First-principles data

compound  symmetry  case  method  result
half-Heusler lithium zinc arsenide  -  (110) facet, 8.3 Å film  HSE06 hybrid DFT  average nearest-neighbor distance ⟨d_NN⟩ 2.509 Å; distance between the top and bottom atomic planes of the slab 6.601 Å; shortest nearest-neighbor distance 2.452 Å
AuGa  Pnma  (110) surface, 9.3 Å film  r2SCAN meta-GGA  average nearest-neighbor distance ⟨d_NN⟩ 2.551 Å; distance between the top and bottom atomic planes of the slab 8.418 Å; shortest nearest-neighbor distance 2.467 Å
Y4Ge2N  I4/mmm, tetragonal  (001) facet, 7.5 Å film  r2SCAN meta-GGA  average nearest-neighbor distance ⟨d_NN⟩ 2.568 Å; distance between the top and bottom atomic planes of the slab 4.854 Å; shortest nearest-neighbor distance 2.287 Å
Sr2PtI  P21/m  (010) surface, 8.9 Å film  r2SCAN meta-GGA  average nearest-neighbor distance ⟨d_NN⟩ 3.043 Å; distance between the top and bottom atomic planes of the slab 7.061 Å; shortest nearest-neighbor distance 2.760 Å
Zr2Rh2In  P4/mbm, tetragonal  (100) facet, 11.2 Å film  r2SCAN meta-GGA  average nearest-neighbor distance ⟨d_NN⟩ 2.714 Å; distance between the top and bottom atomic planes of the slab 9.641 Å; shortest nearest-neighbor distance 2.624 Å
Zr2Ni4ZnAl  P-3m1, trigonal  (10-10) facet, 3.5 Å film  r2SCAN meta-GGA  average nearest-neighbor distance ⟨d_NN⟩ 2.372 Å; distance between the top and bottom atomic planes of the slab 2.083 Å; shortest nearest-neighbor distance 2.345 Å
TaPt8  I4/mmm  (001) surface, 7.8 Å film  r2SCAN meta-GGA  average nearest-neighbor distance ⟨d_NN⟩ 2.689 Å; distance between the top and bottom atomic planes of the slab 5.870 Å; shortest nearest-neighbor distance 2.645 Å
NbCrGaC  P63mc  (11-20) surface, 6.0 Å film  DFT (PBEsol)  average nearest-neighbor distance ⟨d_NN⟩ 2.089 Å; distance between the top and bottom atomic planes of the slab 4.598 Å; shortest nearest-neighbor distance 1.849 Å
Ti8C2N3  C2/m, monoclinic  (110) facet, 10.2 Å film  r2SCAN meta-GGA  average nearest-neighbor distance ⟨d_NN⟩ 2.044 Å; distance between the top and bottom atomic planes of the slab 8.688 Å; shortest nearest-neighbor distance 1.976 Å
rock-salt indium(II) selenide  Fm-3m, cubic  (001) facet, 17.4 Å film  r2SCAN meta-GGA  average nearest-neighbor distance ⟨d_NN⟩ 2.908 Å; distance between the top and bottom atomic planes of the slab 15.01 Å; shortest nearest-neighbor distance 2.871 Å
BeTlCl3  C2/m, monoclinic  (001) facet, 10.5 Å film  HSE06 hybrid DFT  average nearest-neighbor distance ⟨d_NN⟩ 2.229 Å; distance between the top and bottom atomic planes of the slab 7.865 Å; shortest nearest-neighbor distance 1.966 Å
yttrium selenide fluoride  P4/nmm, tetragonal  (101) facet, 10.1 Å film  HSE06 hybrid DFT  average nearest-neighbor distance ⟨d_NN⟩ 2.437 Å; distance between the top and bottom atomic planes of the slab 12.30 Å; shortest nearest-neighbor distance 2.194 Å
TiWO3  C2/m, monoclinic  (001) facet, 13.3 Å film  r2SCAN meta-GGA  average nearest-neighbor distance ⟨d_NN⟩ 1.987 Å; distance between the top and bottom atomic planes of the slab 11.13 Å; shortest nearest-neighbor distance 1.884 Å
Sr2AgGa  P4/mmm  (110) surface, 10.8 Å film  r2SCAN meta-GGA  average nearest-neighbor distance ⟨d_NN⟩ 3.199 Å; distance between the top and bottom atomic planes of the slab 8.508 Å; shortest nearest-neighbor distance 3.154 Å
SrCa2Te3  P-3m1, trigonal  (11-20) facet, 13.6 Å film  HSE06 hybrid DFT  average nearest-neighbor distance ⟨d_NN⟩ 3.140 Å; distance between the top and bottom atomic planes of the slab 11.70 Å; shortest nearest-neighbor distance 3.043 Å
TaVW4  P4/mmm  (110) surface, 6.7 Å film  r2SCAN meta-GGA  average nearest-neighbor distance ⟨d_NN⟩ 2.668 Å; distance between the top and bottom atomic planes of the slab 4.552 Å; shortest nearest-neighbor distance 2.632 Å
CsRb2MgBr5  Immm, orthorhombic  (100) facet, 10.5 Å film  HSE06 hybrid DFT  average nearest-neighbor distance ⟨d_NN⟩ 2.926 Å; distance between the top and bottom atomic planes of the slab 8.770 Å; shortest nearest-neighbor distance 2.614 Å
LaAuSn  F-43m, cubic  (110) facet, 7.3 Å film  r2SCAN meta-GGA  average nearest-neighbor distance ⟨d_NN⟩ 2.905 Å; distance between the top and bottom atomic planes of the slab 5.697 Å; shortest nearest-neighbor distance 2.757 Å
Co2Pd2Ni5  C2/m  (100) surface, 5.1 Å film  DFT (PBEsol)  average nearest-neighbor distance ⟨d_NN⟩ 2.379 Å; distance between the top and bottom atomic planes of the slab 4.421 Å; shortest nearest-neighbor distance 2.326 Å
Cd2HgTe3  Pmn21, orthorhombic  (100) facet, 9.2 Å film  HSE06 hybrid DFT  average nearest-neighbor distance ⟨d_NN⟩ 2.782 Å; distance between the top and bottom atomic planes of the slab 7.475 Å; shortest nearest-neighbor distance 2.767 Å
TiRhAs  F-43m, cubic  (110) facet, 4.1 Å film  r2SCAN meta-GGA  average nearest-neighbor distance ⟨d_NN⟩ 2.378 Å; distance between the top and bottom atomic planes of the slab 2.256 Å
Zr2Ta2Rh  I4/mmm, tetragonal  (101) facet, 9.7 Å film  r2SCAN meta-GGA  average nearest-neighbor distance ⟨d_NN⟩ 2.698 Å; distance between the top and bottom atomic planes of the slab 8.778 Å; shortest nearest-neighbor distance 2.579 Å
ordered Hf0.2Zr0.8C  I4/mmm, tetragonal  (110) facet, 4.7 Å film  r2SCAN meta-GGA  average nearest-neighbor distance ⟨d_NN⟩ 2.203 Å; distance between the top and bottom atomic planes of the slab 2.228 Å; shortest nearest-neighbor distance 2.180 Å
Pt2NiAg  P4/mmm, tetragonal  (110) facet, 5.8 Å film  DFT (PBEsol)  average nearest-neighbor distance ⟨d_NN⟩ 2.587 Å; distance between the top and bottom atomic planes of the slab 4.158 Å; shortest nearest-neighbor distance 2.500 Å